## Er4Co2NiSi3I (P-6m2, No. 187)
r2SCAN results
bulk modulus: 80 GPa

## LiMgZrAl (F-43m, No. 216)
r2SCAN results
bulk modulus: 60 GPa

## Hf7O13(TeO3) (P1, No. 1)
r2SCAN results
bulk modulus: 202 GPa

## TiSi39C40 (Pm)
r2SCAN results
bulk modulus: 225 GPa

## Sc2Al2C3 (R-3m)
r2SCAN results
bulk modulus: 164 GPa

## ordered GaSb0.25As0.25P0.5 (Pmn21, No. 31)
r²SCAN+rVV10 results
bulk modulus: 75 GPa

## Ca2LaMg2Ge2O8(AsO4) (Ibca, No. 73)
r2SCAN results
bulk modulus: 126 GPa

## BiMg2O2(AsO4) (Pnma, No. 62)
r2SCAN results
bulk modulus: 95 GPa